Computed values

crystal, symmetry, functional, remark, formation energy [eV per atom]
Sb4SeTe5, "R-3m, #166", vdW-DF3-opt1, -, -0.2
Sr6Se3TeS2, "C2/m, #12", PET-OMAD-S (machine-learned potential), -, -2.0
Sr3Sc4O9, "R-3, #148", r2SCAN meta-GGA, -, -3.5
Li2TiF6, "P-31m, #162", optB88-vdW, doubtful: it includes the strain energy of another functional's geometry, -3.5
Zn5Se2Te3, "I-4m2, #119", DFT (PBEsol), -, -0.5
SrAuP, "P-6m2, #187", DFT-LDA, -, -1.0
Sc3Pd2Zn3, "P-62m, #189", DFT-LDA, doubtful: it includes the strain energy of another functional's geometry, -0.6
Ga3Al2P4Bi, "R3m, #160", DFT (PBEsol), -, -0.3
Hg5S3SeTe, "R3m, #160", MS-PBEl, -, -0.1
Pd3Al, "I4/mcm, #140", WC, -, -0.7
In3Ga2Sb5, "I-4m2, #119", PET-OMAD-S (machine-learned potential), -, -0.1
TaNb2Mo5, I4/mmm, PET-OMat-S (machine-learned potential), -, -0.1
CdAlSbS, "R3m, #160", PET-OMAD-S (machine-learned potential), -, -0.4
AuIrTe2, "R-3m, #166", DFT-LDA, -, 0.2
Pb2SO, Pmc21, rVV10, -, -0.8
Sc2P, P4/nmm, HSE06 hybrid DFT, -, -1.2
chalcopyrite MgSiAs2, I-42d, DFT-LDA, -, -0.3
DyY2Si6, "R-3m, #166", DFT (PBEsol), -, -0.6
Cd2SeTe, "Pmn21, #31", DFT (PBEsol), -, -0.5
BaHgSbH, "P4/nmm, #129", HSE06 hybrid DFT, -, -0.6
Ru2Ni3Ag, "P4/mmm, #123", MS2, doubtful: it includes the strain energy of another functional's geometry, 0.2
BaSiCl6, "Fm-3m, #225", rSCAN, doubtful: it includes the strain energy of another functional's geometry, -1.7
Na2LaBiSe3S, "Pm, #6", r2SCAN meta-GGA, -, -1.4
Rb4BeP2, "R-3m, #166", r2SCAN+D3(BJ)-ATM, -, -0.5
BaPtSb2, "P2/m, #10", optB88-vdW, -, -0.8
Pb2OFI, "Cmme, #67", DFT-LDA, doubtful: it includes the strain energy of another functional's geometry, -1.6
MgTlO6Br, "P312, #149", revTPSS, -, -0.5
CdLaAg2, R-3m, DFT-LDA, -, -0.3
Li2BaGeSe2S2, "Fmm2, #42", r2SCAN+SOC, -, -1.4
MoP2, "C2/m, #12", DFT (PBEsol), -, -0.6
Mg2BiN, "R-3m, #166", r2SCAN+SOC, -, -0.6
AgCuSi, "F-43m, #216", DFT (PBEsol), -, 0.2